First-principles data

## Cl in place of Co at the CoSi(001) (B20) / TiN(111) (Ti-terminated) coincidence interface, most stable site, one solute atom per 1.15 nm², matched at 6:15 surface cells, rotated by 0°, TiN strained by 1.5% and -2.4%
r2SCAN results
remark: an idealized interface, with no sites tried inside the TiN; the host has moments that may be an artifact; the interface was relaxed in a higher electronic state
d_min(Cl-Co) at the Cl solute: 2.11 Å
d_min(Cl-Ti) at the Cl solute: 2.29 Å
d_min(Cl-Si) at the Cl solute: 2.56 Å
atoms-in-molecules (AIM) charge of the Cl solute atom: -0.93 e
magnetic moment of the Cl solute (Hirshfeld): 0.01 μ_B
site volume of the Cl solute from Voronoi tessellation: 13.8 Å^3